Simulation summary

Within LDA on r2SCAN+rVV10 geometries, an unsupported (101) nanosheet comprising 8 cationic layers of orthorhombic Pca21-HfO2 (bulk polarization along c, pristine surfaces) (remark: not checked against measurements) is found to have a bulk energy difference ΔE, parent phase minus monoclinic (P21/c) phase of 48.6 meV per cation.
a Pbcn ZrO2 (110) slab in vacuum (4 cation layers) (indexing cell: 5.0 × 5.6 × 5.2 Å, adsorbates: none) was studied in HSE06 on r2SCAN+rVV10 geometries (remark: not checked against measurements), where its bulk energy difference ΔE, parent phase minus monoclinic (P21/c) phase equals 112.1 meV per cation.
Within PBEsol on r2SCAN+rVV10 geometries, a free-standing (111) film of 3 cation layers cut from polar orthorhombic (Pca21) Hf0.5Zr0.5O2 (polar axis c, Hf and Zr in alternate planes, in-plane lattice relaxed, with areas as cut, bare) (remark: not checked against measurements) is found to have a bulk energy difference ΔE, parent phase minus monoclinic (P21/c) phase of 55.2 meV per cation and an E_vac(P+ face) − E_vac(P− face) of -1.10 eV.